Calculated properties

interstitial H in amorphous In-Ga-Zn-O with an In:Ga:Zn atomic ratio of 2:1:1 (mean over sites, Fermi level at the conduction band minimum, against ½H2) was studied in HSE06 (remark: a learned potential made the glass; not checked against measurements), where its energy required to form the defect in charge state +1 equals -0.81 eV and its defect formation energy ΔE_f(q = -1) with q = -1 limited to hydride geometries equals 1.26 eV.
the splitting of a free TiCl(OH)3 molecule into neutral Ti(OH)3 and Cl fragments was studied in CCSD(T)//ωB97X-D3(BJ) (remark: not checked against measurements; some of this molecule's thresholds have a large triples correction), where its 0 K bond dissociation energy equals 4.24 eV.
Within r2SCAN+rVV10//rev-vdW-DF2, the reaction SiI* → I* + Si* on Si/Ti-terminated C54-TiSi2(131) (axes a < b < c) (remark: the same calculation in rev-vdW-DF2 missed its lab check; the surface itself rearranges) is found to have an activation energy from the adsorbed reactant of 0.52 eV.
An O atom (bonded to 3 In and 1 Ga; to 2 In and 1 Ga without the defect; 3.00 Å from the defect) at an O vacancy holding two H (charge +2; as one H on metal and a hydroxyl; the missing O was bonded to 4 In; nearest metals In at 2.1 Å, In at 2.2 Å, In at 2.3 Å, In at 2.7 Å and In at 3.6 Å) in amorphous phase of In-Ga-Zn-O with 4:1:1 cation stoichiometry was studied in r2SCAN (remark: such values missed their lab check; a learned potential made the glass; includes a lasting rearrangement of the glass), where its NQCC C_Q for ¹⁷O equals 4.09 MHz and its electric field gradient asymmetry parameter equals 0.65.
Within HSE06 on r2SCAN geometries, the inclusion of four hexagonally stacked layers on (111) in C (Fd-3m) (both faces together, repeated every 51 Å) (remark: not checked against measurements) is found to have a computed reference band gap, defect-free bulk of 5.296 eV.
Within RPBE//r2SCAN+rVV10, the reaction Sn* + PMe3(g) → Sn(PMe3)* at a top Sn atom (originally bonded to 6 F) on SnF4 (001) surface (simulation cell with a 1.65 nm² cross-section parallel to the surface) (remark: not checked against measurements; a state may be metastable) is found to have an energy of reaction for ligand uptake of -1.69 eV.
Within LAK on r2SCAN geometries, Si3Ge:Te (P-4m2, 12.5% of Ge sites, [Te] = 1.5×10²¹ cm⁻³) (ordered alloy, periodically repeated neutral dopants, lattice constants fixed at the undoped r2SCAN values, no SOC) (remark: the same calculation in HSE06 missed its lab check) is found to have a computed energy gap change due to doping, between the band edges of host character of -0.408 eV.
the elementary step *Zn(acac) → *Zn + *acac over Ni(111) (acac: acetylacetonate) was studied in harmonic transition-state theory on RPBE//rev-vdW-DF2, where its log10(k_f/s⁻¹) at 200 °C equals -3.6, its log10(k_f/s⁻¹) at 300 °C equals -1.0, its log10(k_f/s⁻¹) at 400 °C equals 0.9 and its 300 °C reverse rate constant per site at unit coverages, log10(k/s⁻¹) equals 10.0.
gas-phase CO⁺ formation via e⁻ + Mo(CO)2(N2) → Mo(CO)(N2) + CO⁺ + 2e⁻ was studied in ωB97M-V//ωB97X-D3(BJ) (remark: not checked against measurements; a ground state's spin is unsure), where its thermochemical threshold at 0 K equals 16.27 eV.
Within r2SCAN+rVV10, wurtzite Al0.75Sc0.25N doped with O (6.25% of anion sites), charge-compensated by cation vacancies (2.08% of cation sites) ((0001) layer biaxially strained by 0%, one quasi-random Al35Sc12N45O3 structure, one polar domain) is found to have a clamped-ion piezoelectric constant e33 of -0.48 C/m2, a relaxed-ion minus clamped-ion piezoelectric constant e33 of 2.53 C/m2 and a C33 (clamped-ion) of 387 GPa.
the reaction of GeH3-OH with the HF2⁻ ion in water that breaks the Ge-O bond (extra explicit waters: 3, etchant: 1 M, mechanism: associative) was studied in ωB97M-V/SMD//B3LYP-D4 (remark: this method missed its lab check), where its electronic energy of the reactant complex relative to the isolated reactants equals -30.9 kJ/mol, its adduct-intermediate electronic energy measured from the reactants at infinite separation equals -35.9 kJ/mol and its relative electronic energy of the product complex (separated reactants set to zero) equals -48.1 kJ/mol.
Within PBE0-D3(BJ)//ωB97X-D3(BJ), the process PCl2Br(g) + e⁻ → PClBr(g) + Cl⁺(g) + 2e⁻ (remark: not checked against measurements) is found to have a thermochemical threshold at 0 K of 16.18 eV.
Within PBE0-D3(BJ), the gas-phase reaction SiMe3(NC4H8) + NH3 → SiMe3(NH2) + pyrrolidine (NC4H8: pyrrolidino) is found to have an absolute value of the TS imaginary frequency of 897 cm^-1, a breaking N-H bond length in the transition state of 1.394 Å, a breaking Si-N bond length in the transition state of 1.908 Å, a forming N-H bond length in the transition state of 1.180 Å and a forming Si-N bond length in the transition state of 2.123 Å.
A C atom (in C4F5; bonded to 2 C and F; C-C 1.33 to 1.43 Å, C-F 1.37 Å) of reacted hexafluorobutadiene (split into C4F5 (on N) and F (on Si)) on amorphous Si3N4 with 4.3 NH2 and 4.3 NH per nm² (coverage 0.86 per nm²) was studied in r2SCAN on r2SCAN+rVV10 geometries (remark: one small patch, and a learned potential made the glass; the surface is metastable, as it has a lower form; other products may be lower; less sure, as electrons probably drifted into a level that the hole pulls down), where its final-state partial charge on C from Bader analysis, including the charge of the core hole equals -0.57 e and its adsorbate's uptake of Bader electrons in response to core ionisation (overstates the charge transfer) equals 0.20.
Within HSE06, interstitial O in amorphous In-Zn oxide (In:Zn = 1:3) (at a site where it rests at charge 0 as a peroxide ion, with O bonded to Zn at 2.06 Å, Zn at 2.06 Å, In at 2.40 Å, and O bonded to Zn at 1.96 Å, Zn at 2.16 Å, Zn at 2.24 Å) (remark: a learned potential made the glass; not checked against measurements, and a related check on crystals missed; a single hole may be bound too weakly; one site in one model; includes a lasting rearrangement of the glass; a lower form of another sort isn't counted) is found to have an effective electron correlation energy (U) of -2.00 eV.
Within HISS, interstitial H near the SiO2/Si0.75Ge0.25(001) interface, with the Si0.75Ge0.25 strained to Si (within amorphous SiO2, 5.4 Å off interface 1, attached to 1 O in charge state q = +1, to 1 Si in charge state q = -1) (remark: one site in one model; its depth differs with its charge; the same calculation in HSE06 missed its lab check) is found to have an effective correlation energy U (negative for negative-U behavior), charge state 0 of -0.43 eV.